When NH$_{3}$ adsorbed on the bare (111) facet of Pd (coverage 0.95 per nm², intact) is calculated with RPBE, the shortest bond from adsorbate N to surface Pd is 2.21 angstrom.